{"compound": "TaNbGe", "space_group": "Pnma", "system": "(001) surface, 8.4 Å film", "method": "DFT (PBEsol)", "density of states within about 0.2 eV of the Fermi level [states/eV per atom]": 0.611}
{"compound": "tetragonal V2MoO6 (vanadium molybdenum oxide)", "space_group": "P4_2/mnm", "system": "(100) surface, 9.3 Å thick", "method": "WC", "density of states within about 0.2 eV of the Fermi level [states/eV per atom]": 0.469, "spin polarisation near the Fermi level [%]": 29.33, "largest spin moment on one atom [μB]": 0.916}
{"compound": "PtAl2 intermetallic", "system": "slab model of the (311) surface, thickness of about 7 Å, with substitution of the outermost Al by In", "method": "DFT (PBEsol)", "density of states within about 0.2 eV of the Fermi level [states/eV per atom]": 0.531}
{"compound": "cubic CuAlGe (copper aluminum germanide)", "space_group": "F-43m", "system": "(110) surface, 10.1 Å thick", "method": "r2SCAN+D3(BJ)-ATM+SOC", "density of states within about 0.2 eV of the Fermi level [states/eV per atom]": 0.321}